tetragonal RhIrCu2(102) [No. 99] by r²SCAN => surface energy per unit area 2.02 J/m2
orthorhombic Nb5MoC6 [No. 63] by LDA => bulk modulus 342 GPa